Calculated properties

Q: What does optB88-vdW//r2SCAN+rVV10 give for the reaction N-H* + Si2H6 → N-SiH3* + SiH4 on amorphous Si₃N₄, surface groups: 4.3 NH₂/nm² + 4.3 NH/nm² (in-plane cell area 1.16 nm²) (remark: not checked against measurements; its edge-sharing tetrahedra may be unusually reactive; one patch of a glass that a learned potential made; the slab has a lower form)?
A: The reaction energy to the adsorbed products, relative to the separated reactants is -1.10 eV, the reaction energy between isolated reactants and isolated products is -0.80 eV and the E_des of the gaseous product is 0.30 eV.

Task: estimate the r2SCAN+rVV10//rev-vdW-DF2 result for the reaction MoF6* → MoF5* + F* on Mo(110) precovered with 7.1 F per nm² (1.12 nm² cell) (remark: this method puts whole depositions too far uphill; the layer rearranges into a higher form than its reference, and a lower one may exist; an adsorbed state may be short-lived; it may split as it lands).
Answer: surface reaction energy ΔE, each adsorbate in its own cell -1.78 eV